DFT results

With PBEsol+U, we obtain for a (112̄0)-oriented AlB2-type GdB₂ surface (8.2 Å thick film) (remark: doubtful: it includes the strain energy of another functional's geometry) a surface formation energy of 2.05 J m-2.